DFT results

monoclinic Yb3YS6 in No. 11 was studied in r2SCAN, where its per-atom electron population of the occupied Yb(5d) states equals 1.9, its per-atom electron population of the occupied Yb(4f) states equals 13.3, its centroid of the occupied Yb 4f PDOS (E_F = 0) equals -1.63 eV, its per-atom electron population of the occupied Y(4d) states equals 1.7, its per-atom electron population of the occupied S(3p) states equals 4.7 and its centroid of the occupied S 3p PDOS (E_F = 0) equals -2.06 eV.
Within r2SCAN, rhombohedral SrBi2ZrO6 in No. 146 is found to have a per-atom electron population of the occupied O(2p) states of 5.0 and an occupied O 2p band center relative to the valence band maximum of -2.24 eV.
LaNpCl6 in P-6 was studied in r2SCAN+U, where its per-atom electron population of the occupied Cl(3p) states equals 5.4 and its occupied Cl 3p band center relative to the valence band maximum equals -2.95 eV.
hexagonal La3Ag3Au2 in No. 189 was studied in r2SCAN, where its per-atom electron population of the occupied La(5d) states equals 2.3, its centroid of the occupied La 5d PDOS (E_F = 0) equals -2.33 eV, its per-atom electron population of the occupied La(4f) states equals 0.2, its centroid of the occupied La 4f PDOS (E_F = 0) equals -2.33 eV, its per-atom electron population of the occupied Ag(4d) states equals 9.8 and its centroid of the occupied Ag 4d PDOS (E_F = 0) equals -5.03 eV.